Formula	System	Theory	Remark	Initial-state In 1s binding-energy shift (relative to its element's mean in the defect-free film) [eV]	Initial-state In 1s binding-energy shift (relative to the same atom without the defect) [eV]
amorphous InGaZnO4 (cooled at 3 K/ps)	In atom (neighbours O at 2.13, 2.13, 2.22 and 2.28 Å; H at 1.77 Å; nearest metal Zn at 3.19 Å; 1.77 Å from the defect) at an O vacancy holding one H (charge -1; as H on metal; the missing O was bonded to 1 In, 1 Ga and 2 Zn; nearest metals Ga at 1.7 Å, Zn at 1.9 Å, In at 2.4 Å, Zn at 2.5 Å and Ga at 3.5 Å)	DFT-r2SCAN	not checked against measurements; a learned potential made the glass; it may ionize in a larger cell; metals trap two of the electrons, and in HSE06 such forms are almost never as stable as charge +1; without the cell's charged background, about 0.2 eV higher per unit of positive charge; with the core hole its sign may differ	0.00	-0.54